crystal, space group, case, theory, remark, result
monoclinic MnSe, C2/m, +2% biaxial strain in the (11-20) plane, LDA, -, highest spin moment of any atom 4.443 Bohr magnetons
α-AlNaO2, -, "neutral missing Na atom (v_{Na}), supercell of 52 atoms", r2SCAN, -, highest spin moment of any atom 0.056 Bohr magnetons
Ba2PCl, R-3m, "O substituting for Cl, 25% O", PBEsol, doubtful, highest spin moment of any atom 0.181 Bohr magnetons
tetragonal IrNa4O4(001) slab, I4/m, thickness t = 7.1 Å, PBE, doubtful, "highest spin moment of any atom 1.658 Bohr magnetons; near-Fermi-level density of states (DOS, window half-width ≈ 0.2 eV) 0.596 states/eV per atom; spin polarisation near the Fermi level 5.76 %"